In2Ga2AlP5 (F222); MS2 (remark: doubtful: it includes the strain energy of another functional's geometry); E − E(Imm2 ordering): -2.583 meV per atom
In3AsSb2 (Cm), P1 order with 50% unlike pairs; SevenNet-l3i5 (machine-learned potential); E − E(Imm2 ordering): 4.880 meV per atom
YScAlN3 (C2/c); PW91 (remark: doubtful: it includes the strain energy of another functional's geometry); E − E(Imm2 ordering): 6.177 meV per atom
GaAl2Sb3 (Cm); GGA-PBEsol; E − E(Imm2 ordering): -0.163 meV per atom
CdSn2Se2Te (C2/c), C2 order with 56% unlike pairs; SCAN (remark: doubtful: it includes the strain energy of another functional's geometry); E − E(Imm2 ordering): -5.735 meV per atom
TaNbN2 (P-6m2); MACE-MPA-0 (machine-learned potential); E − E(Imm2 ordering): -1.477 meV per atom
LaLuAl2O6 (Pmma), Pmma order with 67% unlike pairs; HSE (remark: doubtful: it includes the strain energy of another functional's geometry); E − E(Imm2 ordering): 12.72 meV per atom
Ga2AlP3 (Cc); revTPSS (remark: doubtful: it includes the strain energy of another functional's geometry); E − E(Imm2 ordering): -0.034 meV per atom
SnGeSi4 (C222_1); PBE0 (remark: doubtful: it includes the strain energy of another functional's geometry); E − E(Imm2 ordering): -8.210 meV per atom
Al2GaP3 (Cc); HSE (remark: doubtful: it includes the strain energy of another functional's geometry); E − E(Imm2 ordering): -0.021 meV per atom
In2GaN3 (Cc); SevenNet-l3i5+D3(BJ) (machine-learned potential); E − E(Imm2 ordering): -5.235 meV per atom
Ti3MoN2 (Pc); r²SCAN (remark: doubtful: it includes the strain energy of another functional's geometry); E − E(Imm2 ordering): -22.05 meV per atom
GeSc2Se2Te2 (P1); HSE (remark: doubtful: it includes the strain energy of another functional's geometry); E − E(Imm2 ordering): 26.93 meV per atom
Hg3S2Se (Cm); HSE (remark: doubtful: it includes the strain energy of another functional's geometry); E − E(Imm2 ordering): 1.786 meV per atom
HfTiVN3 (C2/c); RPBE (remark: doubtful: it includes the strain energy of another functional's geometry); E − E(Imm2 ordering): 4.235 meV per atom
HfNb3N4 (C2/c); revPBE (remark: doubtful: it includes the strain energy of another functional's geometry); E − E(Imm2 ordering): -6.454 meV per atom
In2GaP3 (Cc); PBE0 (remark: doubtful: it includes the strain energy of another functional's geometry); E − E(Imm2 ordering): -2.993 meV per atom
SnGe2C3 (Cc), P1 order; revPBE (remark: doubtful: it includes the strain energy of another functional's geometry); E − E(Imm2 ordering): -1.614 meV per atom
Sc2GaAl2Sb5 (Cm), Cm order with 50% unlike pairs; GGA-PBE (remark: doubtful: it includes the strain energy of another functional's geometry); E − E(Imm2 ordering): 2.212 meV per atom
Cd2ZnTe3 (Cc); PET-MAD-S 1.6+D3(BJ) (machine-learned potential); E − E(Imm2 ordering): -1.631 meV per atom
TiVW2N2 (C222); MS2 (remark: doubtful: it includes the strain energy of another functional's geometry); E − E(Imm2 ordering): -4.545 meV per atom
Ga2AlN3 (Cc); GGA-PBE; E − E(Imm2 ordering): -0.296 meV per atom
CaAl2HfO6 (Pmma), Pmma order with 67% unlike pairs; revTPSS (remark: doubtful: it includes the strain energy of another functional's geometry); E − E(Imm2 ordering): 10.98 meV per atom
Al3P2As (Cm); PBE0 (remark: doubtful: it includes the strain energy of another functional's geometry); E − E(Imm2 ordering): 1.801 meV per atom
MgZn2S3 (Cc); GGA-PBE (remark: doubtful: it includes the strain energy of another functional's geometry); E − E(Imm2 ordering): -0.324 meV per atom
Zn5S3SeTe (C222); PBE0 (remark: doubtful: it includes the strain energy of another functional's geometry); E − E(Imm2 ordering): -1.763 meV per atom
Pb2ZrSnO6 (Pmm2); AM05 (remark: doubtful: it includes the strain energy of another functional's geometry); E − E(Imm2 ordering): 7.410 meV per atom
Al3PAs2 (Cm); SCAN (remark: doubtful: it includes the strain energy of another functional's geometry); E − E(Imm2 ordering): 2.112 meV per atom
NaLaZr2O6 (Pmma), Pmma order with 33% unlike pairs; r²SCAN; E − E(Imm2 ordering): -27.14 meV per atom
PbCd2S3 (P1); RPBE (remark: doubtful: the cells may differ in a second way, such as a distortion that only some of them made, so their differences needn't come from the stated change); E − E(Imm2 ordering): 33.85 meV per atom
LuYAl2O6 (Pmma), Pmma order with 33% unlike pairs; r²SCAN; E − E(Imm2 ordering): 1.058 meV per atom
In2GaAs3 (Cm), Cm order; rSCAN (remark: doubtful: it includes the strain energy of another functional's geometry); E − E(Imm2 ordering): 6.595 meV per atom